Calculated properties

| Crystal | Space group | System | Theory | MLIP-BTE fraction of phonon thermal conductivity arising from intermode tunneling at 300 K [%] | Proportion of heat-carrying phonon scattering due to 4-phonon interactions at 300 K (Peierls-Boltzmann equation, machine-learning force field) [%] | Λ at κ_cum/κL = 0.5 (MLP-based phonon BTE, 300 K) [nm] | κ_lat (a axis, 300 K, MLIP-BTE) [W/(m K)] | Lattice thermal conductivity along the b axis at 300 K from the Boltzmann transport equation with a machine-learning potential [W/(m K)] | κL along c at 300 K (MLIP-BTE) [W/(m K)] |
|---|---|---|---|---|---|---|---|---|---|
| SrCaO2 | R-3m | temperature: 300, grain: 20 | Boltzmann equation in PET-MAD, on a structure that the potential relaxed and DFT didn't | 2.78 | 7.8 | 26.9 | 8.32 | 8.32 | 7.79 |
| ZnYAsO | R-3m, rhombohedral | temperature: 300 | Boltzmann equation in PET-MAD, on a structure that the potential relaxed and DFT didn't | 3.00 | 7.0 | 47.7 | 6.08 | 6.08 | 4.06 |
| Be3CuBS5 | P1, triclinic | temperature: 300 | Boltzmann equation in PET-MAD, on a structure that the potential relaxed and DFT didn't | 1.15 | 5.5 | 186.6 | 16.57 | 15.25 | 17.33 |
| Hf7CeO16 | P1, triclinic | temperature: 300 | Boltzmann equation in PET-OMat, on a structure that the potential relaxed and DFT didn't | 15.96 | 3.6 | 26.8 | 4.25 | 4.63 | 4.40 |